Simulation summary

## hydroxylated (101) face of α-cristobalite SiO2 with 4.9 OH nm⁻² present as single silanols, band of the Si-O stretch of OH bonded to Hf and Si (one mode per cell) at the reacting site after the step Hf-O-H* + TiCl4 → Hf-O-TiCl3* + HCl (earlier: HfCl4 binds at O-H and loses Cl as HCl, then H2O replaces the grafted group's Cl with OH, releasing HCl (three times)), computational cell 1.6 nm² in area
r²SCAN+rVV10 results
remark: the product may have lower forms
mean length of the stretching bonds: 1.688 Å
Cartesian force constant between the bond's two atoms (along the bond): 17.0 eV/Å²

## a free-standing (100) film of 6 cation layers cut from antipolar orthorhombic (Pbca) HfO2, indexed on a 10.0 × 5.2 × 5.0 Å cell, with 1 HCl taken up on each face per 26 Å² cell
LDA on r²SCAN+rVV10 geometries results
remark: not checked against measurements; the bare film is only metastable
energy change from the bare film (per HCl taken up, negative if favorable): -2.294 eV